Q: What does r²SCAN give for Rb₂NaOsO₆ (space group Imm2)?
A: The density is 5.18 g/cm3 and the atomisation energy per atom is 4.19 eV/atom.

Task: estimate the r²SCAN result for PaN (space group P6₃/mmc).
Answer: net magnetic moment μ 0.00 μB per atom

Q: What does a fit to the RPA's screening (on r²SCAN's bands) give for Ca₂AsCl (space group R3̄m)?
A: The screening wave vector is 1.21 Å⁻¹.

Q: What does r²SCAN+U give for Ni₃Mo₂O₈(SeO₃) (space group P1̄)?
A: The theoretical Eg (direct) is 2.82 eV.

Task: estimate the PBE result for AgF₄ (space group Cmc2₁).
Answer: cell volume per atom 17.7 Å^3/atom

Task: estimate the the RPA on formation and cohesion (on PBEsol's orbitals) result for KHgAs (space group P6₃/mmc).
Answer: cohesive energy in the random-phase approximation 1.72 eV/atom

Q: What does r²SCAN give for Cs₂IrH₅ (space group Fmm2)?
A: The density is 4.20 g/cm3 and the atomisation energy per atom is 2.81 eV/atom.

Q: What does HSE06 give for ordered PtSe₀.₂₅S₀.₇₅ (space group P4̄m2)?
A: The theoretical band gap Eg is 1.58 eV.

Task: estimate the r²SCAN result for CrRe₃Co₂B₃ (space group Amm2) (non-spin-polarized).
Answer: cell volume per atom 10.0 Å^3/atom

Q: What does PBE give for HfB12 (space group Fm-3m)?
A: The net magnetic moment μ is 0.00 μB per atom.

Q: What does HSE06 give for Ag₂BaSiO₄ (space group I4̄2m)?
A: The formation energy per atom is -1.89 eV/atom.

Task: estimate the r²SCAN+rVV10 result for ordered HgI₀.₅Br₁.₅ (space group P2₁).
Answer: formation energy per atom -0.49 eV/atom

Q: What does r²SCAN give for LiMnNiSi (space group F4̄3m)?
A: The largest atomic magnetic moment is 3.65 Bohr magnetons, the magnetization is 1.01 T, the modulus of the electron spin polarization P(EF) is 42 % and the energy of the lowest non-ferromagnetic order relative to the ferromagnetic state is 36 meV per magnetic atom.

Task: estimate the PBE result for Ca2FeNbO6 (space group P21/c).
Answer: cell volume per atom 11.9 Å^3/atom

Q: What does r²SCAN give for BaCaTi2N4 (space group P4/nmm)?
A: The cell volume per atom is 14.8 Å^3/atom.

Q: What does r²SCAN+U+rVV10 give for Na₃Mn₂AuO₆ (space group C2/m)?
A: The density is 5.65 g/cm3 and the decomposition energy ΔEd (compound minus competing phases) is 74 meV atom⁻¹.

Q: What does PBE give for double perovskite Sr₂AlSbO₆?
A: The formation energy per atom is -2.47 eV/atom.

Task: estimate the r²SCAN result for Li₆ZnGe₂ (space group P3m1).
Answer: net magnetic moment μ 0.00 μB per atom

Q: What does r²SCAN give for ScZnAl (space group P-62m)?
A: The formation energy per atom is -0.43 eV/atom.

Task: estimate the r²SCAN result for SrLaH₆ (space group R3̄m).
Answer: formation energy per atom -0.45 eV/atom

Task: estimate the r²SCAN result for ThN₂ (space group Immm).
Answer: cell volume per atom 14.7 Å^3/atom

Task: estimate the HSE06 result for KTaO₂ (space group R3̄m).
Answer: theoretical Eg (direct) 2.19 eV

Q: What does r²SCAN+U give for CoPa₂O₆ (space group Immm)?
A: The density is 9.25 g/cm3.

Task: estimate the PBE result for ScTi3C4 (space group Pm-3m).
Answer: net magnetic moment μ 0.00 μB per atom

Task: estimate the G0W0@r²SCAN result for HfZrO₂S₂ (space group R3̄m) (start: r²SCAN).
Answer: min. Eg^dir (G0W0, r2SCAN start) 2.79 eV and smallest vertical gap minus band gap by single-shot GW on r2SCAN orbitals 0.74 eV

Task: estimate the r²SCAN+rVV10 result for Ba2CuO3 (space group Immm).
Answer: largest atomic magnetic moment 0.41 Bohr magnetons, magnetization 0.00 T and energy of the lowest non-ferromagnetic order relative to the ferromagnetic state -50 meV per magnetic atom

Task: estimate the r²SCAN result for LaGa₄ (space group I4/mmm).
Answer: density 6.79 g/cm3, atomisation energy per atom 3.62 eV/atom and total DOS at the Fermi energy 0.31 per eV per atom

Q: What does r²SCAN give for GdTi2Os4B (space group P2/m)?
A: The net magnetic moment μ is 0.87 μB per atom.

Q: What does r²SCAN+rVV10 give for NaTlPo (space group Pnma)?
A: The theoretical band gap Eg is 0.58 eV.

Task: estimate the r²SCAN+rVV10 result for CsK₂ScV₂O₈ (space group P3̄m1).
Answer: formation energy per atom -2.84 eV/atom

Task: estimate the r²SCAN result for SrGaRuO₅ (space group C2/c).
Answer: largest atomic magnetic moment 1.42 Bohr magnetons, magnetization 0.00 T and energy of the lowest non-ferromagnetic order relative to the ferromagnetic state -128.4 meV per magnetic atom

Q: What does HSE06 give for orthorhombic perovskite CaCrO₃?
A: The theoretical Eg (direct) is 2.34 eV.